PBEsol run on Nb₂TaTiW₂ in Cmmm, no. 65 finished: polycrystalline longitudinal sound velocity = 4.645 km/s, v_t (polycrystal) = 2.082 km/s, Debye temperature (elastic) = 273.7 K
HSE06 run on MoO₆Pb₃ in R3̄, no. 148, on the lattice of Ca3MoO6 (remark: without LO-TO splitting) finished: highest-frequency Γ mode without LO–TO splitting = 805 cm⁻¹
r²SCAN run on ordered Al₀.₅Ga₀.₅P in Pmn2₁, no. 31 finished: maximum phonon frequency at Γ (simulation cell) = 461.7 cm⁻¹, enthalpy of mixing ΔH_mix from the P42/mnm end members AlP and GaP = 4.051 meV atom⁻¹
LDA run on Ta₃V₂ in I4/mmm, no. 139 finished: atomic volume = 15.4 Å³ per atom
optPBE-vdW run on TaAsO5 in P4/nmm, -3.6% uniaxial strain along [110] finished: atomic volume = 13.1 Å³ per atom
r2SCAN+D3(BJ)-ATM+SOC run on MgS₄SiTl₂ in I4̄2m, no. 121 finished: atomic volume = 23.6 Å³ per atom
r²SCAN run on InNi₆Sb in P6̄m2, no. 187 finished: atomic volume = 12.5 Å³ per atom
PBEsol run on CdLiNaO₄Ti in I4̄, no. 82, +3% biaxial strain in the (001) plane finished: calculated band-gap energy = 2.82 eV